Calculated properties

amorphous InZnO_x (In/Zn = 5/1), O atom (neighbours In at 2.10 Å (which has 5 O), In at 2.11 Å (5 O), In at 2.14 Å (5 O); 1.68 Å from the defect) at an O vacancy (charge +2; the missing O was bonded to 3 In and 1 Zn; nearest metals In at 2.2 Å, In at 2.3 Å, Zn at 2.7 Å, In at 2.7 Å and In at 3.4 Å); r2SCAN with a full core hole (remark: such values missed their lab check; a learned potential made the glass); chemical shift of the O K absorption edge onset vs. the same atom with the defect absent 0.17 eV; change in oxygen K-edge X-ray absorption centroid energy from that of the same atom without the defect 0.04 eV
monoclinic ZrO2 (P21/c), Cr on Zr's site, charge 0, spin 1, about C1 symmetry, nucleus: O with 1 Cr at 2.02 Å and 3 Zr at 2.19 to 2.30 Å, 2.02 Å from the atom with the most spin; HSE; smallest-magnitude principal value of the ¹⁷O hyperfine tensor 1.42 MHz; ¹⁷O HFC principal value Aii (second largest in magnitude) -2.67 MHz; ¹⁷O principal hyperfine coupling constant (largest in magnitude) 6.74 MHz; core spin-polarisation contribution to A_iso(¹⁷O) -1.64 MHz
B-Nb2O5, indium at the niobium position; DD-RSH-CAM; classical barrier for electron capture by multiphonon emission at a center of charge -1 0.12 eV; luminescence peak if a centre of charge -1 captures an electron radiatively 0.94 eV
europium-doped ZrO2 in the polar Pca2_1 phase, Eu on 6.25% of cation sites with compensating V_O on 1.56% of O sites, σ = 0, Zr30Eu2O63 SQS (one configuration), homogeneous P reversal through Pbcm, O anions traversing the metal planes; r²SCAN (remark: the same calculation in r2SCAN+rVV10 missed its lab check; real films switch at far lower fields); Ec,int from the path's maximum slope, forward direction 16.1 MV/cm; ideal coercive field from the steepest point of the switching energy profile, backward 14.5 MV/cm
HCOOH on the (0001) surface of ruthenium precovered with 11.8 fluorine atoms per nm², A = 1.02 nm²; rev-vdW-DF2; Bader charge on the adsorbate (net) 0.17 e; ΔWF on adsorption -0.61 eV; upper end of the adsorbate's harmonic vibrational spectrum 3044 cm⁻¹
RuO2 (P42/mnm), He at a vacancy trap on the Ru sublattice; PBEsol on rescaled r2SCAN geometries (remark: not checked against measurements; run without spin, though r2SCAN would give the crystal moments); base-10 logarithm of the number of vacancies per host atom needed to bind half of the helium atoms at 100 °C -20.9; base-10 logarithm of the number of vacancies per host atom needed to bind half of the helium atoms at 400 °C -11.8; base-10 logarithm of the number of vacancies per host atom needed to bind half of the helium atoms at 800 °C -7.6
single Ni adatom at a close-packed step on the Cu(100) surface; transition-state theory on r2SCAN+rVV10 (remark: this method missed its lab check on barriers; the prefactor is assumed, and may be tenfold off); per-path rate constant for interlayer exchange down the step at 25 °C 2200 s⁻¹; per-path rate constant for interlayer exchange down the step at 100 °C 160000 s⁻¹; per-path rate constant for interlayer exchange down the step at 250 °C 2.2e+07 s⁻¹; per-path rate constant for interlayer exchange down the step at 400 °C 3.3e+08 s⁻¹
IrSi (Pnma), potassium diffusion via vacancies, Si-substitutional, in a pair with V_Si, axes chosen so that c > a > b; PBEsol on r2SCAN geometries (remark: not checked against measurements; the whole cell distorts, so it may depend on the cell's size; an upper bound; activation energies built on it missed their lab check); Em along [010] 2.57 eV; upper bound on the migration barrier for three-dimensional diffusion 3.30 eV; highest transition-state energy among the impurity hops, referenced to the ground-state impurity–vacancy complex 1.07 eV
Nb (Im-3m), in tension along [100], other stresses relaxed; GGA-PBEsol (remark: past the first instability in r2SCAN); true tensile stress at 5% strain 7.99 GPa
bare rutile GeO2(110), ordered monolayer of the thiol C18H38S (R-SH → RS* + H*, R = octadecyl, H* on a surface anion), surface density 3.74 molecules per nm², 2 in each cell; optB88-vdW on rev-vdW-DF2 geometries (remark: this kind of calculation missed its lab check; sensitive to the slab's thickness; such changes were mostly too negative); ΔWF upon coating (vacuum-level offset, band bending not included) -1.84 eV
incoming H atom adsorbed on Rh(211) with 10.1 H per nm² already on the surface, A = 1.78 nm²; r2SCAN+rVV10//rev-vdW-DF2 (remark: the same calculation in rev-vdW-DF2 missed its lab check on clean surfaces; the slab's lower magnetic state isn't used; the clean surface's cell may differ in width); change in adsorption energy relative to the clean surface (positive = weaker binding) 0.19 eV
diamond(100)-(2×1), with one H on each dimer atom, etch step Cl2(g) → 2 Cl (near the surface, with no covalent bond to it), with none of the surface's bonds parted (the first reaction of Cl2 near the C-C dimer bond of (*C)2(*CH)CH), 1.01 nm² cell; RPBE//r2SCAN+rVV10 (remark: not checked against measurements); pre-reaction adsorption energy, negative for a bound state 0.11 eV
glassy Ga2O3, one Kr atom, energetically preferred site in one glass model, centered 2.58 Å from the nearest atom of the unperturbed network, closest approach Kr–O at 2.89 Å; rev-vdW-DF2 on r2SCAN+rVV10 geometries (remark: not checked against measurements; a learned potential made the glass); E_sol (vs. free gas, < 0 if bound) 0.67 eV
bare a-Al2O3 surface, C atom (bonded to 2 H, C and Zn, and to Al of the surface) of intact adsorbed ZnEt2, 0.90 nm⁻² coverage; HSE06 ΔSCF on r2SCAN+rVV10 geometries (remark: not checked against measurements; one small patch, and a learned potential made the glass; at best metastable, as a reacted form is lower; a bond of the surface opens); core-level C 1s binding-energy shift relative to C bonded to 2 H, C and Zn in gaseous ZnEt2 0.34 eV
amorphous In-Ga-Zn oxide (In:Ga:Zn = 10:1:1), O atom (bonded to 4 In at 2.19 to 2.32 Å), defect-free, quenched sample 5; r2SCAN with semicore states (remark: such values missed their lab check; a learned potential made the glass); ¹⁷O quadrupolar coupling constant C_Q 2.79 MHz
AlH(CH3) on the Al/Co-terminated (110) surface of CoAl at an initial PF3 coverage of 3.3 nm⁻², A = 0.91 nm²; rev-vdW-DF2 (remark: a bond is so stretched that an adsorbate may be little more than its pieces); d(Al_ads–Co_surf), shortest 2.35 Å; shortest Al-Al bond length at the adsorbate/surface interface 2.82 Å; d(H_ads–Co_surf), shortest 1.53 Å; Al–C bond distance in the adsorbate 1.95 Å; C–H bond distance in the adsorbate 1.10 Å
dissociation of adsorbed Al(CH3)3 into adsorbed Al(CH3)2 and CH3 on the Al/Ir-terminated IrAl(110) surface bearing 2.9 PF3 per nm², A = 1.02 nm²; optB88-vdW//rev-vdW-DF2 (remark: the same calculation in rev-vdW-DF2 missed its lab check on clean surfaces' barriers; no saddle, as the path falls straight to the products); maximum energy along the proposed reaction path, relative to the gas-phase reactant -1.28 eV
zinc-blende ZnS (F-43m), P on S's site, charge +3, C1 symmetry, local vibrational mode: the highest of 4 found about its light atoms, mainly a stretch of S-P; r²SCAN (remark: the defect has a further local mode, which wasn't calculated; the cell may be too small); KE(defect P)/KE(mode) 0.60; fractional contribution to the kinetic energy of the mode from one sulfur atom located 2.17 Å from the defect phosphorus 0.33; kinetic energy fraction of the mode localized on a Zn neighbor at 2.34 Å from the defect P 0.04; angular deviation from ⟨100⟩ of the motion of the phosphorus atom in the defect 26 deg
m-HfO2, scandium at the hafnium position paired with an oxygen-site vacancy, 3-coordinate O site, mean O–Hf bond length 2.08 Å, spin-only moments 1 μB (charge 0) and 0 μB (charge -1), charge -1 in a higher-lying local minimum; HISS + one-dimensional multiphonon theory with HSE06 coupling (remark: other routes probably dominate; such values missed their lab check badly, and real capture can be far faster); direct multiphonon-emission cross section for conduction-band electron capture at 300 K, q = 0 2.3e-17 cm²
amorphous InGaO_x (In/Ga = 1/1), 11 O atoms (those within 4 Å of the defect) at an O vacancy (charge 0; the missing O was bonded to 1 In and 2 Ga; nearest metals Ga at 1.5 Å, Ga at 1.7 Å, In at 2.3 Å, In at 3.5 Å and In at 3.6 Å); r²SCAN (remark: not checked against measurements; a learned potential made the glass); average initial-state O 1s BE shift vs. the same atoms in the defect-free cell -0.03 eV
bare wurtzite ZnO(10-10), ordered monolayer of the thiol C6H5F9S (R-SH → RS* + H*, R = 1H,1H,2H,2H-perfluorohexyl, H* on a surface anion), 2.98 molecules per nm², 1 per cell; r2SCAN+rVV10 on rev-vdW-DF2 geometries (remark: this kind of calculation missed its lab check; such changes were mostly too negative); ΔWF upon coating (vacuum-level offset, band bending not included) 0.28 eV
the reaction Al(N(CH3)2)* + H* → Al* + HN(CH3)2* on Al/Cu-terminated θ-CuAl2(101); harmonic transition-state theory on rev-vdW-DF2 (remark: this method missed its lab check on barriers; the saddle is only one stage's, and another may be higher; DFT didn't follow the whole path); log10 of the forward reaction rate per site in s⁻¹ at unit coverages and 200 °C 0.2; log10 of the forward reaction rate per site in s⁻¹ at unit coverages and 300 °C 2.7; log10 of the forward reaction rate per site in s⁻¹ at unit coverages and 400 °C 4.4; log10 of the reverse rate constant in s⁻¹ at 300 °C, per site at unit coverages 4.9
Si (Fd-3m), As on an interstitial site at the Shockley partial with a 30° angle between Burgers vector and dislocation line, Burgers vector 1/6⟨112⟩, line along ⟨110⟩, glide plane (111), core structure: glide set, with its core atoms paired along the line, one defect per 15.4 Å of line; r²SCAN (remark: this method missed its lab check); defect–dislocation binding energy for q = 0, positive for attraction 2.07 eV; defect–dislocation binding energy for q = -1, positive for attraction 2.12 eV
a-InGaZnO (In:Ga:Zn = 1:4:1), In atom (neighbours O at 2.10, 2.15, 2.21 and 2.58 Å; nearest metal Ga at 2.98 Å; 3.49 Å from the defect) with the most spin in its sphere at an O vacancy holding one H (charge 0; as H on metal; the missing O was bonded to 3 Ga and 1 Zn; nearest metals Ga at 1.7 Å, Ga at 1.9 Å, Ga at 2.5 Å, Zn at 2.7 Å and Ga at 3.6 Å); LAK on r2SCAN geometries (remark: a learned potential made the glass; it may ionize in a larger cell; this form is never the stable one in HSE06); local s spin magnetization inside the PAW sphere 0.204 electrons; np↑ − np↓ within the atomic PAW sphere 0.067 electrons; net spin of d character in the atom's projector augmented-wave sphere 0.002 electrons
polar orthorhombic (Pca21) ZrO2 with N on 3.12% of the anion sites and compensating vacancies on 1.56% of the O sites, (111) film at +2% biaxial strain, Zr32O61N2 cell, uniform polarization reversal with oxygen crossing the cation planes, through Pbcm; GGA-PBEsol (remark: not checked against measurements); ferroelectric switching barrier 159.3 meV per formula unit; relative energy of the reversed state (initial state = 0, dopants not redistributed) 15.5 meV per formula unit; spontaneous polarization Ps (half the switched charge along c) 69.6 μC cm⁻²
amorphous GaZnO_x (Ga/Zn = 1/2), O atom (neighbours Ga at 1.87 Å (which has 4 O), Zn at 1.96 Å (4 O), Zn at 2.03 Å (4 O), Zn at 2.12 Å (4 O); 2.69 Å from the defect) at an O vacancy (charge +2; the missing O was bonded to 1 Ga and 2 Zn; nearest metals Zn at 2.3 Å, Zn at 2.6 Å, Ga at 2.9 Å, Zn at 3.1 Å and Zn at 3.1 Å), spectral broadening 1 eV, measured ZnO peak used as the energy calibration standard; r2SCAN with a full core hole (remark: such values missed their lab check; a learned potential made the glass); oxygen K-edge XAS onset (0.25 Mb cross-section threshold) 532.78 eV; normalized first moment of the O K-edge XAS spectrum over 528–548 eV 538.43 eV; O K-edge NEXAFS peak position (1st of 2) 535.9 eV; O K-edge XAS peak position (peak 2 of 2) 543.9 eV
yttrium-doped HfO2 in the polar Pca2_1 phase, Y on 6.25% of cation sites with compensating V_O on 1.56% of O sites, (001) epitaxial film, biaxial strain of +2%, alloy modelled by one Hf30Y2O63 SQS, spatially uniform switching where the spacer layers turn polar and the polar layers turn into spacers; HSE06 on r2SCAN+rVV10 geometries; theoretical electronic band gap (at the transition state) 5.0 eV
gas-phase reaction HfCp2Cl2 + Si(OH)(NH2)3 → Hf(OSi(NH2)3)CpCl2 + CpH, second reactant: a molecular model of a silanol on nitride; surface modeled: silicon nitride; PBE0-D3(BJ)//ωB97X-D3(BJ) (remark: not checked against measurements; the new group bends back onto the metal, which a surface may not allow); enthalpy of reaction at 298 K -30.2 kJ mol⁻¹
B1 MgO, lead at the magnesium position, charge +1, spin 1/2, about Oh symmetry, nucleus: O with 5 Mg at 2.02 to 2.16 Å and 1 Pb at 2.24 Å, 2.24 Å from the atom with the most spin, mean of 6 alike; r2SCAN on HSE06 geometries (remark: in a test radical the isotropic part was over 25% off the all-electron value); ¹⁷O Fermi contact term -77.9 MHz; ¹⁷O dipolar hyperfine coupling T (A∥ = a_iso + 2T) -18.4 MHz
tellurantimony (Sb2Te3), fluorine at the tellurium position, Wyckoff 3a site, 6-fold coordinated by Sb, mean neighbour distance 3.16 Å; HSE (remark: an unsure finite-size correction; spin-orbit coupling matters here, and is left out; this method missed its lab check); ε(−/+) − Ev 0.28 eV
glassy Zr2Al2O7, reaction Al-O + H2 → Al-H + H-O of one molecule with one Al-O bond, at one 1.81 Å bond chosen for a low-energy saddle point, where the Al under attack has 5 O neighbours and the leaving O has 1 Al and 2 Zr, its other bonds lying at 101° and 125° to this one; transition-state theory on r2SCAN+rVV10 (remark: not checked against measurements; a learned potential made the glass; other bonds change too; the search is unsure in glasses with a metal; the attacked bond doesn't fully break; no tunnelling or back reaction); log10 of the reaction rate constant k in s⁻¹ at 400 °C, starting from the molecular precursor state beside the bond 7.4; base-10 logarithm of the per-bond reaction rate in s⁻¹ under equilibrium with the gas phase (p = 1 bar, T = 400 °C) -4.2; log10 of the reaction rate constant k in s⁻¹ at 900 °C, starting from the molecular precursor state beside the bond 9.7; base-10 logarithm of the per-bond reaction rate in s⁻¹ under equilibrium with the gas phase (p = 1 bar, T = 900 °C) 0.3
adsorbed CH4 on the Si-terminated (111) surface of C54-phase TiSi2 at a CH3 precoverage of 10.3 nm⁻², A = 1.36 nm²; RPBE//rev-vdW-DF2 (remark: the same calculation in rev-vdW-DF2 missed its lab check on clean surfaces; the surface itself rearranges; the layer rearranges into a lower form than its reference; the layer has a lower arrangement that the search missed; may include a further rebuilding of the surface); adsorption energy E_ads (negative = bound) 0.06 eV; change in adsorption energy relative to the clean surface (positive = weaker binding) 0.00 eV